Computed values

| Compound | Space group | Case | Method | Result |
|---|---|---|---|---|
| MnV4Sb2 | I4/mcm | - | PBE | enthalpy of formation -0.09 eV per atom |
| γ-titanium monohydride | P4_2/mmc | +1.2% biaxial strain in the (001) plane | WC | lowest optical-branch frequency at the BZ center (negative for an imaginary mode) 193.1 cm^-1 |
| Ni2CoNdB4 | Pm | - | PBE | theoretical density 7.145 g/cc; mean NN distance 1.995 Å; lattice constant a 4.127 Å; b lattice parameter 3.089 Å; length of lattice vector c 6.634 Å; angle β between the conventional lattice vectors a and c 91.29 deg |
| MnWSi2 | Amm2 | - | PBEsol | volume per atom 12.9 Å^3/atom |
| SnGe | Pmna | -0.5% biaxial strain in the (001) plane | GFN1-xTB (tight binding) | energy relative to the unstrained structure 0.244 meV atom⁻¹; half-trace of the in-plane stress tensor (compression negative) -0.364 GPa |
| TiPtNi2Si4 | Pm | at 10 GPa | revPBE | volume per atom 13.3 Å^3/atom |
| ZrSi2O6 | C2 | - | PBE | calculated energy gap 5.25 eV |
| Pb7C | Amm2 | - | r2SCAN | theoretical density 9.189 g/cc; mean NN distance 2.707 Å; lattice constant a 3.570 Å; b lattice parameter 8.645 Å; length of lattice vector c 17.13 Å |